{"compound": "cubic Laves phase ZrCo₂", "system": "uniaxial [001] strain of +0.8%", "method": "LDA", "DOS within ~0.2 eV of E_F [states/eV per atom]": 1.178, "E_strain [meV per atom]": 0.560, "uniaxial tensile stress (negative in compression) [GPa]": 1.724}
{"compound": "AlB2-type ZrB₂", "space_group": "P6/mmm, #191", "system": "+4.5% [0001]/[1-100] shear strain", "method": "optB86b-vdW", "DOS within ~0.2 eV of E_F [states/eV per atom]": 0.108, "E_strain [meV per atom]": 16.41, "shear stress σ_s [GPa]": 11.46}
{"compound": "V₂Al₃", "space_group": "C2/m, #12", "system": "uniaxial ε_[001] = +2%, ε_⊥ = 0", "method": "HSE06", "DOS within ~0.2 eV of E_F [states/eV per atom]": 0.225, "E_strain [meV per atom]": 4.644, "uniaxial tensile stress (negative in compression) [GPa]": 5.118}
{"compound": "MgHfIrIn", "space_group": "F-43m, #216", "method": "BLYP", "DOS within ~0.2 eV of E_F [states/eV per atom]": 0.512, "average Fermi velocity [10⁵ m/s]": 4.386}
{"compound": "Ca₂CdSi", "space_group": "Fm-3m, #225", "method": "TM", "DOS within ~0.2 eV of E_F [states/eV per atom]": 0.322, "average Fermi velocity [10⁵ m/s]": 4.636}
{"compound": "ZrCrN", "space_group": "P4/nmm, #129", "method": "SCAN", "DOS within ~0.2 eV of E_F [states/eV per atom]": 0.536}
{"compound": "Ag₄AuSn", "space_group": "C2, #5", "method": "LDA", "DOS within ~0.2 eV of E_F [states/eV per atom]": 0.250}
{"compound": "BaPtZnIn", "space_group": "R3m", "method": "r2SCAN+SOC", "DOS within ~0.2 eV of E_F [states/eV per atom]": 0.428, "average Fermi velocity [10⁵ m/s]": 5.105}
{"compound": "In4AsSb3", "space_group": "R3m", "method": "LDA", "DOS within ~0.2 eV of E_F [states/eV per atom]": 0.045}
{"compound": "KIrS2", "space_group": "R-3m", "method": "LDA", "DOS within ~0.2 eV of E_F [states/eV per atom]": 0.283, "average Fermi velocity [10⁵ m/s]": 2.260}
{"compound": "ZrTaMoSi6", "space_group": "P2", "method": "HISS+SOC", "DOS within ~0.2 eV of E_F [states/eV per atom]": 0.230}
{"compound": "Sn₃Se₄Te₂", "space_group": "P3m1, #156", "system": "under 3 GPa pressure", "method": "r2SCAN+D3(BJ)", "DOS within ~0.2 eV of E_F [states/eV per atom]": 0.161}
{"compound": "Cu₂In", "space_group": "C2/c, #15", "system": "(010) in-plane biaxial strain of -1.2%", "method": "MS-B86bl", "DOS within ~0.2 eV of E_F [states/eV per atom]": 0.282}
{"compound": "TiSnO", "space_group": "P3m1, #156", "system": "in the HfSnO lattice", "method": "HSE06", "DOS within ~0.2 eV of E_F [states/eV per atom]": 0.476, "average Fermi velocity [10⁵ m/s]": 4.926}
{"compound": "TaCo2Ga", "space_group": "Fm-3m", "system": "-3.6% biaxial strain in the (001) plane, other dimensions held", "method": "PBEsol", "DOS within ~0.2 eV of E_F [states/eV per atom]": 0.656, "average Fermi velocity [10⁵ m/s]": 2.525, "electron spin polarization in an energy window around E_F [%]": -1.78, "largest single-site spin moment (m_max) [Bohr magnetons]": 0.801, "E_strain [meV per atom]": 53.58, "average in-plane normal stress (+ tensile, − compressive) [GPa]": -19.38}
{"compound": "MoP₂", "space_group": "Cmc2₁, #36", "system": "uniaxial [100] strain of -1.5%", "method": "PBEsol", "DOS within ~0.2 eV of E_F [states/eV per atom]": 0.159, "E_strain [meV per atom]": 2.873, "uniaxial tensile stress (negative in compression) [GPa]": -4.333}
{"compound": "NiAu₂Cu", "space_group": "Pmmm, #47", "method": "vdW-DF2", "DOS within ~0.2 eV of E_F [states/eV per atom]": 0.577, "average Fermi velocity [10⁵ m/s]": 4.654}
{"compound": "TiNbSe4", "space_group": "P2/m", "method": "rVV10", "DOS within ~0.2 eV of E_F [states/eV per atom]": 0.541, "isotropic shear modulus μ (Hill approximation) [GPa]": 26.04, "polycrystalline Young's modulus (Hill) [GPa]": 64.66, "polycrystalline Poisson's ratio ν (Hill average)": 0.241}
{"compound": "CaCo₃SnGe", "space_group": "P-6m2, #187", "system": "in the CaRh₃SnGe lattice", "method": "r2SCAN", "DOS within ~0.2 eV of E_F [states/eV per atom]": 0.634, "largest single-site spin moment (m_max) [Bohr magnetons]": 1.569}
{"compound": "Ti₄MoRu₃", "space_group": "P4/mmm, #123", "method": "r2SCAN", "DOS within ~0.2 eV of E_F [states/eV per atom]": 0.553}
{"compound": "ZrNi₄Ag", "space_group": "F-43m, #216", "system": "(001) in-plane biaxial strain of -1.2%", "method": "r2SCAN", "DOS within ~0.2 eV of E_F [states/eV per atom]": 0.604, "ħω_p (directional average) [eV]": 3.690, "in-plane Drude plasma frequency [eV]": 3.723, "intraband plasma frequency ω_p (E ∥ c) [eV]": 3.623, "mean ρ_0 × λ over crystal directions [10⁻¹⁶ Ω m²]": 12.39, "ab-plane ρ × λ [10⁻¹⁶ Ω m²]": 12.22}
{"compound": "SrAg₅Cd", "space_group": "I-4m2, #119", "system": "in the SrAg₅In lattice", "method": "AM05", "DOS within ~0.2 eV of E_F [states/eV per atom]": 0.411}
{"compound": "Sr₄TeSI₂", "space_group": "P2/m, #10", "method": "LDA", "DOS within ~0.2 eV of E_F [states/eV per atom]": 0.536}
{"compound": "PtB", "space_group": "I4₁/amd, #141", "system": "in the NiB lattice", "method": "HSE06", "DOS within ~0.2 eV of E_F [states/eV per atom]": 0.192}
{"compound": "Hf₄AuZn", "space_group": "Cmmm, #65", "method": "AM05", "DOS within ~0.2 eV of E_F [states/eV per atom]": 0.561}
{"compound": "AuAgCu", "space_group": "Imm2, #44", "method": "r2SCAN", "DOS within ~0.2 eV of E_F [states/eV per atom]": 0.257, "average Fermi velocity [10⁵ m/s]": 11.59, "ħω_p (directional average) [eV]": 8.300, "mean ρ_0 × λ over crystal directions [10⁻¹⁶ Ω m²]": 8.819}
{"compound": "Nb₂VMn", "space_group": "Fm-3m, #225", "method": "HSEsol", "remark": "doubtful: a missing or small moment may come from starting with too little spin, or none", "DOS within ~0.2 eV of E_F [states/eV per atom]": 0.917}
{"compound": "Co₂N", "space_group": "Pnnm, #58", "system": "+3.6% [001]/[100] shear strain", "method": "r2SCAN+rVV10", "DOS within ~0.2 eV of E_F [states/eV per atom]": 0.786, "E_strain [meV per atom]": 4.293, "shear stress σ_s [GPa]": 4.316}
{"compound": "CdSc2InN", "space_group": "P4/mmm", "method": "PBEsol", "DOS within ~0.2 eV of E_F [states/eV per atom]": 0.430, "isotropic shear modulus μ (Hill approximation) [GPa]": 61.05, "polycrystalline Young's modulus (Hill) [GPa]": 152.1, "elastic constant C11 [GPa]": 216.0, "elastic constant C12 [GPa]": 63.80, "elastic constant C13 [GPa]": 56.81}
{"compound": "Co2AlGa2", "space_group": "P-3m1", "method": "LDA", "DOS within ~0.2 eV of E_F [states/eV per atom]": 0.767}
{"compound": "Sn₂HfTe₆", "space_group": "C2/m, #12", "method": "rev-vdW-DF2", "DOS within ~0.2 eV of E_F [states/eV per atom]": 0.682}
{"compound": "TiMn₂Ga", "space_group": "Fm-3m, #225", "system": "in the WMn₂Ga lattice", "method": "r2SCAN", "remark": "doubtful", "DOS within ~0.2 eV of E_F [states/eV per atom]": 0.710, "average Fermi velocity [10⁵ m/s]": 4.145, "electron spin polarization in an energy window around E_F [%]": -26.41, "largest single-site spin moment (m_max) [Bohr magnetons]": 3.238}